| crystal | space group | system | method | result |
|---|---|---|---|---|
| 2H-SiGe | - | biaxial ε<sub>∥</sub> = +2%, (0001) plane | Tersoff (force field) | energy relative to the unstrained cell 10.30 meV/atom; mean in-plane stress, positive in tension 3.762 GPa |
| WMoS4 | P-6m2 | +2.4% biaxial strain in the (0001) plane, other dimensions held | MACE-MPA-0+D3(BJ) (machine-learned potential) | energy relative to the unstrained cell 20.76 meV/atom; mean in-plane stress, positive in tension 7.281 GPa |
| Pb<sub>4</sub>S<sub>2</sub>SeTe | P2/m, monoclinic | biaxial ε<sub>∥</sub> = -0.5%, (001) plane | PET-MAD-S 1.6 (machine-learned potential) | energy relative to the unstrained cell 0.297 meV/atom; mean in-plane stress, positive in tension -0.311 GPa |
| IrCo<sub>4</sub>Ni<sub>2</sub> | Cm, monoclinic | +3.6% [100]/[010] shear strain | PET-OMat-S (machine-learned potential) | energy relative to the unstrained cell 3.610 meV/atom; shear stress 2.792 GPa |